- tetragonal BiIn4S3 (space group I4/mmm): LDA density of states within about 0.2 eV of the Fermi level 0.374 states/eV per atom
- tetragonal ordered Ba0.5Sr0.5Co2P4 (space group P4/mmm): r²SCAN reflectance at 589 nm 44.58 %, refractive index at 589 nm 3.032, extinction coefficient at 589 nm 2.372, refractive index at 193 nm 2.044, extinction coefficient at 193 nm 1.707
- monoclinic ordered BeZn0.5Cd2.5S4 (space group C2): HSE06 density 4.371 g/cm³, mean distance to the nearest neighbour 2.268 Å, lattice constant a 7.912 Å, lattice constant b 10.94 Å, lattice constant c 7.916 Å, β of the conventional cell 90.01 °
- Na2PbBr4 (space group C2/m): HSE06 energy of formation -1.39 eV/atom
- trigonal ordered Mg0.5Zn0.5O (space group P3m1): LDA energy of formation -2.19 eV/atom
- BaZrS4 (space group C2/c): SevenNet-l3i5 (machine-learned potential) shear modulus (Hill average) 7.43 GPa, Young's modulus (Hill average) 20.28 GPa, Poisson's ratio (Hill average) 0.365, longitudinal speed of sound in a polycrystal 3.317 km/s, transverse speed of sound in a polycrystal 1.531 km/s, elastic Debye temperature 163.2 K
- trigonal AlHfCN (space group P3m1): r²SCAN volume 11.1 Å³/atom
- monoclinic SnCu2Tl2Se4 (space group C2/m): r²SCAN mean distance from the Sn site to its 6 nearest neighbours 2.776 Å
- tetragonal Al2In4Sb3As3 (space group P-4m2), -2.4% (001) biaxial strain: PET-OMat-S (machine-learned potential) volume 30.1 Å³/atom
- tetragonal Bi2PtPdTm2 (space group P-4m2), in the Tm2PdPtSb2 lattice: GGA-PBEsol mean distance to the nearest neighbour 2.813 Å, mean distance from the Bi site to its 4 nearest neighbours 2.822 Å
- hexagonal AuZnSb (space group P6_3mc), -3% (0001) biaxial strain: r²SCAN density of states within about 0.2 eV of the Fermi level 0.398 states/eV per atom
- BaAg2HfSe4 (space group I222): LDA (remark: doubtful: it includes the strain energy of another functional's geometry) energy of formation -0.96 eV/atom
- orthorhombic CuFe2Ba3O8 (space group Pmmm): CHGNet 0.3.0 (machine-learned potential) (remark: without LO-TO splitting) top optical phonon 588 cm-1
- Cd3GeS3Te (space group Amm2), -3% biaxial strain in the (001) plane: HLE17 hole mass (harmonic mean over directions) 0.734 m_e
- trigonal PS2 (space group P-3m1), in the AsS2 lattice: HSE06+D3(BJ) theoretical band gap 0.00 eV
- rhombohedral AlY3O6 (space group R3), pressurized to 9 GPa: GGA-PBEsol lowest optical phonon at the zone centre (negative if imaginary) 163.9 cm⁻¹, mean electronic relative permittivity 4.271, long-wavelength refractive index (mean over directions) 2.067, birefringence (extraordinary less ordinary index) -0.067
- LuWN3 (space group R3c): GGA-PBEsol theoretical band gap 1.48 eV
- cubic In5Gd3O12 (space group Ia-3d): HSE06 theoretical band gap 3.38 eV
- orthorhombic RhMnAsO (space group Pmmn), moments aligned in the same direction: GAM net moment 1.18 μB/atom
- monoclinic MoSr3S6 (space group C2/m): r²SCAN density 3.566 g/cm³, mean distance to the nearest neighbour 2.561 Å, lattice constant a 11.88 Å, lattice constant b 7.033 Å, lattice constant c 7.256 Å, β of the conventional cell 122.2 °
- monoclinic ordered LiSn0.5Ge0.5S2 (space group Cm), -1% (100) biaxial strain: r²SCAN volume 21.3 Å³/atom
- trigonal AlSc2InO5 (space group P3m1): rev-vdW-DF2 energy of formation -2.89 eV/atom
- trigonal ordered Mg0.25Cd0.25Hg0.5Se (space group P3m1), ordering with P3m1 symmetry, 30% of pairs unlike: WC (remark: doubtful: it includes the strain energy of another functional's geometry) energy of formation -0.55 eV/atom
- orthorhombic BiLa2Te (space group Fddd): r²SCAN density of states within about 0.4 eV of the Fermi level 0.522 states/eV per atom